Computed values

crystal, space group, case, method, remark, substitution energy [eV]
VTi3Si4, Pmmm, "Hf dopant on a Ti site (Hf_Ti) (site 3 of 3), sublattice concentration 1/12", PET-MAD-S 1.6 (machine-learned potential), -, 0.4
Sb2SeTe2, -, "P dopant on a Te site (P_Te) (3-fold site) in a sheet, sublattice concentration 1/14", PBE, doubtful: it includes the strain energy of another functional's geometry, 1.1
Al5PAs4, R3m, "Cd dopant on an Al site (Cd_Al) (site 1 of 5), sublattice concentration 1/15", PET-OMat-S (machine-learned potential), -, 1.4
HfZrO4, Cmmm, "Si substituting for Hf, 1 in 4", SevenNet-0 (machine-learned potential), -, 4.1
CsAgO, I4/mmm, "P substituting for O, 1 in 12", MACE-MPA-0 (machine-learned potential), -, 2.4
Cd5Hg2SeTe6, Imm2, "P substituting for Te (site 1 of 3), 1 in 12", MACE-MPA-0 (machine-learned potential), -, 1.0
WMoTe4, P-3m1, "As dopant on a Te site (As_Te) (site 3 of 4), sublattice concentration 1/24", rVV10, -, 0.6
barium monogermanide (BaGe), Cmcm, "Cs dopant on a Ba site (Cs_Ba), sublattice concentration 1/16", LDA, -, 1.3